Computed values

When a Ga atom (bonded to 4 O; 3.23 Å from the defect) at an O vacancy holding one H (charge -1; as H on metal; the missing O was bonded to 1 In and 2 Ga; nearest metals Ga at 1.4 Å, Ga at 1.6 Å, In at 2.4 Å, Ga at 2.9 Å and Ga at 3.4 Å) in indium gallium oxide (amorphous, 1 In per 5 Ga) is calculated with r²SCAN (remark: such values missed their lab check; a learned potential made the glass; metals trap two of the electrons, and in HSE06 such forms are almost never as stable as charge +1), the ⁷¹Ga C_Q is -13.9 MHz and the EFG asymmetry parameter η is 0.58.